We ran r²SCAN on HSE06 geometries on the Co_Hf defect in m-HfO2 (charge +2, spin 3/2, about C1 symmetry, nucleus: Co with 6 O at 1.84 to 1.97 Å, part of the defect and with the most spin) (remark: transition-metal guests' couplings missed their lab check; a lower, rearranged state exists; the ground state is unsure; the orbital term is left out, and may be large; in a test radical the isotropic part was over 25% off the all-electron value) and found that its A_iso(⁵⁹Co) is -51.6 MHz and its axial hyperfine interaction constant b for Co-59 (A∥ = a + 2b) is -46.8 MHz. We ran DFT-HSE06 on diffusion of the pair of substitutional As and a vacancy on Si sites along the Σ5 (310)[001] symmetric tilt grain boundary in diamond-cubic Si (defect charge state 0) (remark: not checked against measurements) and found that its barrier height for diffusive migration along [001] is 2.46 eV, its barrier height for diffusive migration along [1-30] is 2.46 eV, its lowest-direction migration energy relative to bulk is 1.29 eV and its migration barrier in the easiest direction minus the bulk's, plus the segregation energy is 0.16 eV. When the P_Zn defect in SnZn2O4 (No. 91) (Wyckoff 4c, CN = 4 (O), d_avg = 1.99 Å) is calculated with r²SCAN with HSE06 band edges (remark: a further charge may be stable), the most positive stable charge state is 3 e and the lowest stable charge state q is 2 e. When the cleavage of the Ga–N bond by HCl in water for the Ga(OH)2(H2O)-NHGa(OH)2(H2O) cluster model of GaN (3 additional explicit water molecules, 1 M preassociated etchant, incoming ligand binds to the metal first) is calculated with ωB97M-V/SMD//B3LYP-D4 (remark: this method missed its lab check; the metal has fewer neighbors than in many solids, so may react far more easily than its film; the metal may hold too few waters; ωB97M-V's barriers on metals are below measured ones; forms with a further bridge, which can be much lower, were left out), the Gibbs free energy of activation ΔG‡ at 25 °C for the greatest climb from the reactants or any previously reached minimum is 54.3 kJ mol⁻¹ and the log10 k (Eyring, per bond, k in s⁻¹, 25 °C, 1 M preassociated etchant) is 3.3. We ran r²SCAN+rVV10 on tricarbonyl(2,3-dimethylbutadiene)ruthenium adsorbed on a full inhibitor layer of 3-hexyne (bound by hexyne → C6H9* + ½ H2; 3.2 per nm²) on clean Ru(0001) (in-plane cell area 1.57 nm²) and found that its nearest-neighbour distance from the molecule's O to inhibitor H is 2.54 Å, its z(Ru, precursor) − z(top heavy atom, undisturbed layer) is 2.8 Å and its Q_Bader(adsorbate) is -0.01 e. We ran HSE06-D3(BJ)//r²SCAN+rVV10 on the reaction RuO2(OH)(μ-O)* + H2 → RuHO2(μ-O)* + H2O on methylated amorphous SiO2 (a model of SiOCH), with 2.8 Si-CH3 and 1.4 OH per nm², carrying the product of C-H* + RuO4 → C-(RuO4·H)* (in-plane cell area 1.45 nm²) (remark: not checked against measurements; one patch of a glass that a learned potential made; the slab may have a lower form) and found that its reaction barrier from the adsorbed state is 1.39 eV, its ETS − E(separated reactants) is 1.30 eV and its ΔE, separated reactants → separated products is -0.27 eV. When the reaction CCC* → C2* + C* on Al-terminated Al3Ta(110) is calculated with RPBE//rev-vdW-DF2 (remark: the surface itself rearranges), the reaction barrier measured from the adsorbed reactant is 3.09 eV. When an O atom (bonded to 2 Ga and 2 Zn; 2.70 Å from the defect) at an O vacancy holding two H (charge +2; as one H on metal and a hydroxyl; the missing O was bonded to 2 Ga and 1 Zn; nearest metals Ga at 1.8 Å, Zn at 1.9 Å, Ga at 2.0 Å, Ga at 3.2 Å and Ga at 3.4 Å) in amorphous 1:1:4 indium-gallium-zinc oxide is calculated with DFT-r2SCAN (remark: not checked against measurements; a learned potential made the glass; without the cell's charged background, about 0.2 eV higher per unit of positive charge; with the core hole its sign may differ), the initial-state O 1s core-level binding energy shift relative to the O average in the defect-free film is 0.72 eV and the initial-state ΔBE(O 1s) vs. the same atom without the defect is 0.27 eV. When Mo_3 on clean β-Si3N4(0001) (energetically preferred flat adsorption geometry) is calculated with r²SCAN+rVV10 (remark: the surface is metastable, as it has a lower form), the shortest Mo-Mo bond length in the cluster is 2.41 Å, the shortest adsorbate–N(surface) distance is 1.97 Å, the Q_Bader of the cluster is 1.82 e, the net Hirshfeld spin moment of the cluster is 1.7 μ_B and the cluster–support adhesion energy, E_adh (gas-phase cluster fixed in the adsorbed geometry as reference, positive for binding) is 12.03 eV. We ran scalar-relativistic r²SCAN on an isolated system of one neutral iron atom and one neutral palladium atom (for the lowest-energy unrestricted determinant found) and found that its ⟨S²⟩(R = 0.3 Å) is 2.00, its ⟨S²⟩(R = 0.35 Å) is 2.01, its ⟨S²⟩(R = 0.4 Å) is 2.01, its ⟨S²⟩(R = 0.45 Å) is 2.01, its ⟨S²⟩(R = 0.5 Å) is 2.01 and its ⟨S²⟩(R = 0.6 Å) is 2.06. When MoO2Cl2 adsorbed on a full inhibitor layer of trimethoxy(propyl)silane (bound by Si(nPr)(OMe)3 + H* → SiC5H13O2* + CH4O; 2.3 per nm²) on hydroxylated m-ZrO2(-111) slab carrying 4.5 bridging OH per nm² (1.33 nm² supercell, gas pressure 10 Pa) is calculated with transition-state theory on rev-vdW-DF2//r²SCAN+rVV10 (remark: not checked against measurements; with estimated vibrations), the log10(equilibrium coverage) of the molecularly adsorbed species at 400 °C, as a fraction of sites and with reactions neglected is -11.9. We ran RPBE on the Ta_Rh defect in Rh (No. 225) (remark: the same calculation in PBEsol missed its lab check) and found that its isotropic elastic dipole (positive for lattice expansion) is 5.4 eV. We ran r²SCAN on r²SCAN+rVV10 geometries on a surface Al atom (bonded to 4 O, and to Cl of the adsorbate; 1.0 Å below the adsorbate-free surface's top heavy atom) beside reacted TiCl4 (split into Cl3Ti (on Al and O) and Cl (on Al)) on bare amorphous Al2O3 (coverage 0.90 per nm²) (remark: one small patch, and a learned potential made the glass; other products may be lower) and found that its atoms-in-molecules (AIM) charge on Al in the ground state is 2.48 e and its Bader charge on Al in the core-hole state, including the charge of the hole is 2.88 e. When a surface Mo atom (bonded to O and 10 Mo, and to N of the adsorbate; 1.1 Å below the adsorbate-free surface's top heavy atom) beside the adsorbed product of the step N2H4 → NHNH2* + H* (N2H4 dissociates at a bond to H) on Mo(110) slab with a p(2×1) array of O adatoms in threefold-coordinated hollows (½ monolayer) (θ = 0.89 nm⁻²) is calculated with r²SCAN+rVV10 (remark: the product may have lower forms), the Mo-O bond distance is 2.11 Å, the lower end of the Mo–Mo bond-length range is 2.60 Å, the longest Mo–Mo bond length is 3.24 Å and the Mo–N bond length to the adsorbate is 2.28 Å. When the etch step *Ga + *OH + HI(g) → *Ga-I + H2O(g) (HI turning OH into H2O) on GaAs(110), with one OH on each top Ga and one H on each top As (1.35 nm² slab cell) is calculated with r²SCAN+rVV10 (remark: the saddle covers only a later part of the step; the surface is metastable, as it has a lower form), the q_Bader(Ga, reacting atom) at the TS is 1.07 e, the q_Bader(O, reacting atom) at the TS is -1.28 e, the q_Bader(I, reacting atom) at the TS is -0.64 e and the q_Bader(H, reacting atom) at the TS is 0.60 e. We ran DFT (LDA) on polar orthorhombic (Pca21) HfO2 with Al on 6.25% of the cation sites and Nb on 6.25% of the cation sites ((001) film at -2% biaxial strain, one quasi-random Hf28Al2Nb2O64 cell) (remark: not checked against measurements) and found that its εr^S (static, mean) is 20.7, its out-of-plane static relative permittivity of the film, strain-clamped is 21.3, its average high-frequency dielectric constant ε∞ is 5.23, its εa at fixed strain (static, long axis) is 18.5, its strain-clamped static dielectric constant εbb is 22.3 and its static dielectric constant along the polar c axis at fixed strain is 21.3. We ran B2GP-PLYP-D3(BJ)//ωB97X-D3(BJ) on ion-pair production in the gas phase (e + RhH(CO)2 → CO⁺ + RhH(CO)⁻ + e) (remark: not checked against measurements) and found that its thermochemical threshold at 0 K is 14.39 eV. We ran ωB97M(2)//PBE0-D3(BJ) on the gas-phase reaction SiCl4(py) → SiCl4 + pyridine (py: pyridine) (remark: not checked against measurements; a ligand is only loosely held) and found that its bond dissociation enthalpy at 298 K is 12.6 kJ mol⁻¹. We ran DFT (LDA) on Gd-doped antipolar orthorhombic Pbca Hf0.5Zr0.5O2 with 6.25% Gd on the cation sites and 1.56% charge-compensating O vacancies on the O sites (εxx = εyy = -3% referred to the polar phase's (111) plane, this phase's own lowest-energy orientation, one SQS realization, Hf15Zr15Gd2O63) (remark: not checked against measurements) and found that its min(apc, bpc, cpc) is 4.936 Å, its intermediate axis length of the pseudocubic unit cell is 4.991 Å and its longest pseudocubic lattice constant is 5.152 Å. When Ti(C5Me5)(OMe)3 adsorbed on bare C54-TiSi2(001) (coverage 0.64 per nm², intact) is calculated with r²SCAN+rVV10 (remark: not checked against measurements; partly dissociated, with a bond stretched by over 18%; the thin slab distorts; the surface is metastable, as it has a lower form), the energy of adsorption, negative when adsorption is favorable is -3.34 eV. We ran LAK on r²SCAN geometries on an O atom (bonded to 1 In, 1 Ga and 2 Zn; 2.82 Å from the defect) (the higher in coupling of 2 such) at an O vacancy holding one H (charge -1; as H on metal; the missing O was bonded to 1 In, 1 Ga and 2 Zn; nearest metals Ga at 1.2 Å, Ga at 1.7 Å, Ga at 2.8 Å, Zn at 3.0 Å and In at 3.3 Å) in amorphous InGaZnO4 quenched at 3 K/ps (remark: such values missed their lab check; a learned potential made the glass; it may ionize in a larger cell; metals trap two of the electrons, and in HSE06 such forms are almost never as stable as charge +1) and found that its ¹⁷O quadrupole coupling constant (C_Q) is 3.45 MHz. We ran r²SCAN+rVV10 on Co_6 cluster on graphene (lowest-energy 3D or upright configuration) and found that its shortest Co-Co bond length in the cluster is 2.26 Å, its shortest adsorbate–C(surface) distance is 2.11 Å, its Q_Bader of the cluster is 0.89 e, its net Hirshfeld spin moment of the cluster is 12.7 μ_B and its cluster–support adhesion energy, E_adh (gas-phase cluster fixed in the adsorbed geometry as reference, positive for binding) is 1.39 eV. We ran PBEsol on rescaled r²SCAN geometries on a suspended (111)-oriented film, 0.67 nm in thickness, of Ir (No. 225) (thickness: 3 atomic layers, top-side adsorbate: ordered F at 7.8 atoms/nm², temperature: 300 K, transport direction: [10-1]) (remark: not checked against measurements) and found that its width-normalized ballistic conductance is 13.5 G₀/nm, its Sharvin conductance per unit cross section GSh/A is 1.57 ×10¹⁵ S/m², its conductance per unit cross section relative to bulk in the ballistic limit is 0.768, its electrical conductivity normalized to the bulk value for the same constant relaxation time is 0.569 and its ballistic conductance normalised by that of the bare film for the same transport direction is 0.736. When the gas-phase reaction SiH(NMe2)3 + H2O → SiH(NMe2)2(OH) + HNMe2 is calculated with transition-state theory on CCSD(T)//PBE0-D3(BJ) (remark: not checked against measurements; the barrier from the reactants' complex may be much higher), the log10 of the effective first-order rate constant in s⁻¹ for 100 Pa of coreactant at 200 °C is -6.2, the log10 of the effective first-order rate constant in s⁻¹ for 100 Pa of coreactant at 300 °C is -4.8 and the log10 of the effective first-order rate constant in s⁻¹ for 100 Pa of coreactant at 400 °C is -3.8. When Mg and Ti co-doped wurtzite AlN (16.7% and 16.7% of cation sites, respectively) ((0001) film, +1% epitaxial strain, one Al32Mg8Ti8N48 SQS supercell) is calculated with DFT (LDA) (remark: not checked against measurements), the ε11^S (static, ⊥ c) is 9.90 and the clamped static relative permittivity along the c axis is 12.99. We ran rev-vdW-DF2//r²SCAN+rVV10 on the reaction Mo(NtBu)2(NMe2)* + H2 → MoH(NtBu)2* + HNMe2 on AlN(0001), with NH2 on three in four of the top Al atoms and NH3 on the rest, carrying the product of N-H* + Mo(NtBu)2(NMe2)2 → N-Mo(NtBu)2(NMe2)* + HNMe2 (1.00 nm² cell) (remark: not checked against measurements; the adsorbed and transition states count from slightly different forms of the surface; the polar slab has an unscreened field; the precursor's own reaction is doubtful; the reference surface relaxed to a lower form) and found that its reaction barrier from the adsorbed state is 1.72 eV. When a free-standing (100) slab of polar orthorhombic (Pca21) HfO2 with 6 cation layers (polar axis c, 1×2 cell, bare, doped with 2 Al for Hf and 1 O vacancy per 51 Å² cell, dopants in the middle layers) is calculated with r²SCAN+rVV10 (remark: not checked against measurements; the doped film is only metastable), the mean Al ECoN is 4.9, the mean aluminum bond length ⟨d⟩ is 1.869 Å, the ⟨q_Bader⟩ of Al is 2.50 e, the closest Al···Al contact distance is 3.08 Å, the d_min(Al–V_O) is 2.82 Å and the average change in the vectors between bonded atoms far from any dopant is 0.13 Å. We ran DFT-r2SCAN on F_i migration in HfN (No. 225) (F surrounded by 2 Hf and 2 N at the rate-determining saddle point for three-dimensional diffusion) (remark: rough, from a coarse k-mesh) and found that its V_rel is 15.0 Å3. We ran rev-vdW-DF2 on an ordered monolayer of the amine C18H39N (R-NH2 → RNH2*, R = octadecyl) on clean W(110) (surface density 4.04 molecules per nm², 2 in each cell) (remark: this kind of calculation missed its lab check; such changes were mostly too negative) and found that its work-function modification Δϕ due to the coating is -2.71 eV. We ran rev-vdW-DF2//r²SCAN+rVV10 on the reaction HfCpCl3 → Hf(C5H5)Cl2* + Cl* (HfCpCl3 = trichloro(cyclopentadienyl)hafnium) at a full inhibitor layer of acetylacetone (enol) (bound by Hacac → C5H7O2* + ½ H2; 2.7 per nm²), less one molecule per cell, on clean Cu(111) (in-plane cell area 1.48 nm²) (remark: not checked against measurements; the inhibitors move aside, over an unknown barrier) and found that its ETS − E(separated reactants) is -0.58 eV, its reaction barrier from the adsorbed state is 0.09 eV, its increase in TS energy caused by the inhibitor, relative to the uninhibited surface, each at its best site is 0.00 eV and its reaction energy before product desorption, relative to the separated reactants is -0.72 eV. When a Zn atom (bonded to 4 O; 3.63 Å from the defect) at interstitial H (charge -1; as a hydroxyl; nearest metals Zn at 2.2 Å, Zn at 2.4 Å, Zn at 2.4 Å, Zn at 2.4 Å and Zn at 2.4 Å) in a-In-Zn-O (cation ratio In:Zn = 1:3) is calculated with HSE06 on r²SCAN geometries (remark: such values missed their lab check; a learned potential made the glass; it may ionize in a larger cell; metals trap two of the electrons, and in HSE06 such forms are almost never as stable as charge +1), the ⁶⁷Zn quadrupolar coupling constant C_Q is 16.6 MHz. We ran DFT-PBEsol on polar orthorhombic (Pca21) HfO2 with Lu on 6.25% of the cation sites and Ta on 6.25% of the cation sites (stress-free, one quasi-random Hf28Lu2Ta2O64 cell) (remark: not checked against measurements) and found that its unit-cell edge length a is 5.231 Å, its lattice constant b is 5.022 Å and its c is 5.047 Å.